the reaction Ni(CH3N(CH2)CH2CH2N(CH3)CH3)Cl2* → NiCl2* + CH3N(CH2)CH2CH2N(CH3)CH3* on Ni/Si-terminated NiSi(111) / harmonic transition-state theory on rev-vdW-DF2 (remark: this method missed its lab check on barriers; the barrier may be far too high, as the path may not begin at the reactant's lowest pose; no saddle, as the path falls straight to the products) / log10 of the forward rate constant in s⁻¹ (200 °C): 9.1 / log10 of the forward rate constant in s⁻¹ (300 °C): 9.6 / log10 of the forward rate constant in s⁻¹ (400 °C): 10.0 / log10 of the backward rate constant in s⁻¹ (300 °C, per site at unit coverages): 7.7
Si vacancy near the heterointerface of Si₀.₇₅Ge₀.₂₅ coherently grown on Si(001), 0.7 Å into the Si0.75Ge0.25 from interface 1, at a site bonded to 1 Ge + 3 Si, Fermi level at the VBM of Si0.75Ge0.25, against Si / r2SCAN (remark: one site in one model; not checked against measurements) / formation energy (charge +2): 4.11 eV / formation energy (charge +1): 3.85 eV / formation energy (charge 0): 3.64 eV / formation energy (charge -1): 3.90 eV / formation energy (charge -2): 4.36 eV
AsH3 adsorbed on hydroxylated monoclinic HfO2(-111), with 2.3 terminal OH and 2.3 bridging OH per nm², coverage 0.76 per nm², intact / r²SCAN+rVV10 / net Bader charge on the adsorbate: 0.07 e / vacuum level shift on adsorption: -0.26 eV
alpha-alumina, V_Al, μ_tot(q = -1) = 2 μB, μ_tot(q = -2) = 1 μB, q = -1 in a metastable atomic configuration / HSE06 (remark: such values missed their lab check) / relaxation energy (charge -1, from the geometry of charge -2): 1.07 eV / Huang Rhys factor (charge -1, from the geometry of charge -2): 15 / effective phonon energy (charge -1, along the -1/-2 configuration coordinate): 60 meV / relaxation energy (charge -2, from the geometry of charge -1): 1.32 eV / Huang Rhys factor (charge -2, from the geometry of charge -1): 18 / effective phonon energy (charge -2, along the -1/-2 configuration coordinate): 67 meV
the gas-phase dissociative ionization e⁻ + Cu(NH3) → Cu⁺ + NH3 + 2 e⁻ / ωB97M-V//ωB97X-D3(BJ) (remark: not checked against measurements) / thermochemical threshold energy at 0 K: 8.21 eV
amorphous In-Ga-Zn-O (In:Ga:Zn = 10:1:1), In atom (bonded to 6 O; to 4 O without the defect; 2.56 Å from the defect) at interstitial H (charge -1; as a hydroxyl; nearest metals Zn at 2.5 Å, In at 2.6 Å, In at 2.6 Å, In at 3.0 Å and In at 3.3 Å) / r2SCAN (remark: such values missed their lab check, which had only other elements; a learned potential made the glass; it may ionize in a larger cell; metals trap two of the electrons, and in HSE06 such forms are almost never as stable as charge +1) / quadrupole coupling C_Q of ¹¹⁵In: 375 MHz / field-gradient asymmetry η: 0.29
CCHCH₂CHC* + O* -> CCHCHCHC* + OH* on Ir (111) / rev-vdW-DF2 (remark: this method missed its lab check; a much lower path may exist) / activation barrier from the separately adsorbed reactants: 1.28 eV
rocksalt magnesium oxide, S_O, spin-polarized, total moment 0 μB at charge state +4 and 1 μB at charge state +3 / HSE06 (remark: one charge is never the lowest (negative U); an unsure charge correction; from an extrapolated curve; such values missed their lab check) / relaxation energy (charge +4, from the geometry of charge +3): 3.12 eV
Cl atom loss from gaseous CF₃Cl to form CF₃ / PBE0-D3(BJ)//ωB97X-D3(BJ) (remark: not checked against measurements) / bond dissociation energy at 0 K: 3.62 eV
substitutional Co on Al sites at the Σ3 (111)[11̄0] STGB in CsCl-structured RuAl, solute coverage 1.62 atoms/nm² / r2SCAN (remark: not checked against measurements) / segregation energy from the same sort of site in bulk RuAl (negative if bound) (most stable site): -0.19 eV
cobalt at the Σ9 (114)[11̄0] symmetric tilt grain boundary in fcc rhodium, one segregated atom for every 1.23 nm² of boundary / RPBE (remark: only its sign in r2SCAN was checked against measurements; the fracture surfaces are metastable) / Rice-Wang change in the work of separation per solute atom (negative if embrittling) (solute left where the cleavage finds it): 0.08 eV
Si-doped monoclinic Hf₀.₅Zr₀.₅O₂ (P21/c) with 6.25% of cation sites substituted, epitaxially strained to the (001) plane of the polar phase at +2% biaxial strain, in its own lowest-energy orientation, single Hf₁₅Zr₁₅Si₂O₆₄ SQS / r²SCAN+rVV10 / effective coordination number of Si: 4.4 / mean bond length of Si: 1.720 Å / effective coordination number of Hf: 6.4 / mean bond length of Hf: 2.119 Å / effective coordination number of Zr: 6.4 / mean bond length of Zr: 2.132 Å
vacancy-compensated Sb-doped Pca2₁ Hf₀.₅Zr₀.₅O₂, Sb on 12.5% of cation sites and vacancies on 3.12% of O sites, fully relaxed, one Hf₁₄Zr₁₄Sb₄O₆₂ SQS, uniform shift-across (SA) switching path through Pbcm, O passing through the cation planes / LDA (remark: the same calculation in r2SCAN+rVV10 missed its lab check; real films switch at far lower fields) / intrinsic coercive field from the path's steepest slope (forward): 17.5 MV/cm / intrinsic coercive field from the path's steepest slope (backward): 13.7 MV/cm
(111) facet of SrF₂, reaction Sr(Me2amd)2* → Sr vacancy + Sr(Me2amd)2(g) (Me2amd = N,N'-dimethylacetamidinate) at a top Sr atom (originally bonded to 7 F), cell area 1.29 nm² / r²SCAN+rVV10 (remark: not checked against measurements) / desorption energy of the etch product: 4.96 eV
SiO₂ glass with six Si atoms per OH group (represented by Si₃₆O₇₅H₆), one CO2 molecule, diffusion bottleneck in a single cell, its center 2.14 Å from the closest atom of the guest-free glass, closest contact d(O–H) = 1.83 Å / r²SCAN+rVV10 (remark: not checked against measurements; the glass is a bond-switching model; a lower path may be missing) / barrier to permeation (highest point of the easiest path through the glass, relative to the free gas): 0.19 eV / barrier to diffusion (highest point of the easiest path through the glass, relative to the lowest site): 0.79 eV / zero-point correction to the barrier to permeation: 0.04 eV
B-doped zinc-blende Al₀.₇₅Sc₀.₂₅N (2.08% of cations replaced), fully relaxed Al₃₅Sc₁₂BN₄₈ supercell, one special quasi-random structure / r²SCAN+rVV10 / volume per cation site: 22.39 Å³
clean C54-TiSi₂(001), reaction Hf(NMe2)4 → Hf(NMe2)3* + NMe2* (Hf(NMe2)4 = tetrakis(dimethylamido)hafnium) at a full inhibitor layer of butanal (bound by butanal → C4H7O* + H*; 3.8 per nm²), less one molecule per cell,, 10 Pa gas pressure, 1.57 nm² cell / transition-state theory on optB88-vdW//r²SCAN+rVV10 (remark: not checked against measurements; from a constrained structure, not a true saddle; the inhibitors move aside, over an unknown barrier; the product can fall back, so it assumes a further step that takes 1 s; the slab has a lower form; with estimated vibrations) / log10 of the net rate per site in s⁻¹, ignoring competing reactions (150 °C): -23.3 / log10 of the net rate per site in s⁻¹, ignoring competing reactions (250 °C): -21.9 / log10 of the net rate per site in s⁻¹, ignoring competing reactions (350 °C): -21.4
clean (0001) surface of ruthenium, Mo atom (in F5Mo; bonded to 5 F, and to Ru of the surface) of the adsorbed product of the step MoF6 → MoF5* + F*, at a coverage of 0.99/nm² / RPBE ΔSCF on r²SCAN+rVV10 geometries (remark: its lab check passed, but had no case like this; its calibration, in a metal, may not carry over; the product may have lower forms; less sure for a transition metal in a compound) / core-level Mo 3d5/2 binding energy (from the Fermi level, calibrated to one measured line): 229.87 eV
bare W(110), reaction HfCp(NMe2)3 → C11H22HfN3* + H* (by C-H scission; HfCp(NMe2)3 = (cyclopentadienyl)tris(dimethylamido)hafnium) at a full inhibitor layer of trimethoxy(propyl)silane (bound by Si(nPr)(OMe)3 → SiC5H13O2* + CH2O* + ½ H2; 2.0 per nm²), 1.48 nm² cell, gas at 10 Pa / transition-state theory on optB88-vdW//r²SCAN+rVV10 (remark: not checked against measurements; the inhibitors move aside, over an unknown barrier; with estimated vibrations) / Arrhenius activation energy of the reaction from the adsorbed state (250 °C): 1.61 eV / log10 of the rate constant of the reaction from the adsorbed state in s⁻¹ (250 °C): -7.3 / log10 of the reaction probability per collision (250 °C): -16.3
Si–F bond scission by OH⁻(aq) in the Si(SiH₃)₃–F cluster representing a halogen-etched Si surface, no further explicit waters, etchant at 1 mol/L, associative path / ωB97M-V/SMD//B3LYP-D4 (remark: this method missed its lab check; no saddle was found, so a constrained structure stands in for it; with so few waters the separated reactants lie too high, so the etchant seems too reactive) / electronic energy of the first transition state relative to the separated reactants (Si-O forms): -10.9 kJ/mol
amorphous InGaZnO₄, Zn atom (bonded to 5 O; 3.63 Å from the defect) at interstitial H (charge +1; as a hydroxyl; nearest metals Zn at 2.4 Å, Zn at 2.5 Å, Zn at 2.6 Å, In at 2.7 Å and Zn at 2.9 Å) / HSE06 on r²SCAN geometries (remark: such values missed their lab check; a learned potential made the glass; includes a lasting rearrangement of the glass) / quadrupole coupling C_Q of ⁶⁷Zn: -10.1 MHz
amorphous Si₃N₄ with 4.3 NH₂ and 4.3 NH per 100 Å² of surface, reaction [C7H5O2]* + MoO2Cl2 → Cl* + [C7H5O2]MoO2Cl at a full inhibitor layer of benzoic acid (bound by PhCOOH + NH2* → C7H5O2* + NH3; 4.3 per nm²), 10 Pa gas pressure, 1.16 nm² cell / transition-state theory on rev-vdW-DF2//r²SCAN+rVV10 (remark: not checked against measurements; a higher saddle may lie on the way; its edge-sharing tetrahedra may be unusually reactive; one patch of a glass that a learned potential made; the slab has a lower form; with estimated vibrations) / log10 of the rate constant of the reaction from the adsorbed state in s⁻¹ (400 °C): -8.0
vacancy-compensated Ga-doped Pca2₁ HfO₂, Ga on 18.8% of cation sites and vacancies on 4.69% of O sites, fully relaxed, one Hf₂₆Ga₆O₆₁ SQS, lowest unconstrained polarization switching pathway found for 32 f.u. / HSE06 on r²SCAN+rVV10 geometries / computed band gap (at the transition state): 5.09 eV
gas-phase conversion of SnCl₄ to Sn(HCOO)Cl₃ via protonolysis by HCOOH with release of HCl / transition-state theory with Eckart tunneling on ωB97M-V//ωB97X-D3(BJ) (remark: this method missed its lab check on rates) / log10 of the rate constant in cm³ molecule⁻¹ s⁻¹ (100 °C, high-pressure limit): -20.7 / log10 of the rate constant in cm³ molecule⁻¹ s⁻¹ (200 °C, high-pressure limit): -19.3 / log10 of the rate constant in cm³ molecule⁻¹ s⁻¹ (300 °C, high-pressure limit): -18.3 / log10 of the rate constant in cm³ molecule⁻¹ s⁻¹ (400 °C, high-pressure limit): -17.6
gaseous MgH(OMe), name: hydrido(methoxo)magnesium / binary-encounter-Bethe (BEB) theory on Hartree-Fock orbitals with an ωB97M-V threshold (remark: not checked against measurements) / electron-impact ionization rate coefficient (Maxwellian electrons, kT = 2 eV): 4.7e-16 m³/s / electron-impact ionization rate coefficient (Maxwellian electrons, kT = 3 eV): 3.2e-15 m³/s / electron-impact ionization rate coefficient (Maxwellian electrons, kT = 5 eV): 1.7e-14 m³/s / electron-impact ionization rate coefficient (Maxwellian electrons, kT = 10 eV): 7.2e-14 m³/s
amorphous SiO₂ surface with 4.1 OH groups per nm², band of the rock of CH3 bonded to N (mixed with the bend of OH bonded to Si; umbrella of CH3 bonded to Si; the higher in wavenumber of 2 such; 2 modes per cell) at the reacting site after the step O-H* + SiMe3(NMe2) → O-SiMe2(NMe2)* + CH4, simulation cell of 1.5 nm² / r²SCAN+rVV10 (remark: such values missed their lab check in r2SCAN+rVV10; one small patch, and a learned potential made the glass; noisy force constants; the product may have lower forms) / harmonic wavenumber (intensity-weighted mean): 1280 cm-1
InP (001) (clean, 2x4 mixed-dimer reconstruction), reaction AsH3(g) → AsH2* + H* (dissociative adsorption; AsH2 goes to the In atom and H to the P atom) at the two atoms of one dimer (bare In and bare P), surface supercell of 2.77 nm² / r²SCAN+rVV10 / zero-point correction to the activation barrier (from the adsorbed state): -0.09 eV / zero-point correction to the transition-state energy (relative to the separated reactants): -0.05 eV / zero-point correction to the adsorption energy before reaction: 0.04 eV / zero-point correction to the reaction energy (from the separated reactants to the product): 0.04 eV
tetragonal Ti₂CN in I4₁/amd, no. 141, aluminum diffusion via vacancies, atomically ordered alloy, impurity substituting for titanium and paired with a vacant titanium site / optB86b-vdW on r²SCAN geometries (remark: the same calculation in r2SCAN missed its lab check) / activation energy of diffusion at a fixed vacancy concentration: 4.22 eV
amorphous In-Ga-O with In:Ga = 1:1, O atom (bonded to 1 In and 2 Ga; to 1 In and 3 Ga without the defect; 2.71 Å from the defect) at an O vacancy holding one H (charge +1; as H on metal; the missing O was bonded to 1 In and 2 Ga; nearest metals Ga at 1.7 Å, In at 2.2 Å, Ga at 2.8 Å, In at 3.4 Å and Ga at 3.6 Å) / LAK on r²SCAN geometries (remark: such values missed their lab check; a learned potential made the glass; includes a lasting rearrangement of the glass) / quadrupole coupling C_Q of ¹⁷O: 5.05 MHz
β-gallium oxide in C2/m, no. 12, Hg_Ga, Ga site with O coordination number 6 and average bond distance 2.00 Å, supercell moment 2 μB for charge +1, 1 μB for charge 0 / HSE06 (remark: the host also self-traps holes; such barriers missed their lab check, and real ones can be far lower) / classical capture barrier from the configuration-coordinate curves (hole capture at charge 0): 0.04 eV / Marcus capture barrier (hole capture at charge 0): 0.03 eV
OH-terminated amorphous TiO₂ (4.1 OH nm⁻²), reaction O-H* + MoCp2H2 → O-MoH(C5H5)2* + H2 (MoCp2H2 = bis(cyclopentadienyl)dihydridomolybdenum), supercell area of 1.46 nm² / HSE06-D3(BJ)//r²SCAN+rVV10 (remark: not checked against measurements; one patch of a glass that a learned potential made) / reaction energy (from the separated reactants to the adsorbed products): -0.59 eV / reaction energy (from the separated reactants to the separated products): -0.51 eV / desorption energy of the gaseous product: 0.08 eV
amorphous In-Ga-Zn oxide (In:Ga:Zn = 2:1:1), O atom (bonded to 1 In, 1 Ga and 2 Zn; 3.53 Å from the defect) at interstitial H (charge -1; as a hydroxyl; nearest metals Zn at 2.5 Å, Zn at 2.6 Å, In at 2.6 Å, In at 2.8 Å and Ga at 2.8 Å) / r2SCAN (remark: not checked against measurements; a learned potential made the glass; metals trap two of the electrons, and in HSE06 such forms are almost never as stable as charge +1; includes a lasting rearrangement of the glass; without the cell's charged background, about 0.2 eV higher per unit of positive charge; with the core hole its sign may differ) / initial-state O 1s binding-energy shift (relative to its element's mean in the defect-free film): 0.14 eV / initial-state O 1s binding-energy shift (relative to the same atom without the defect): -0.08 eV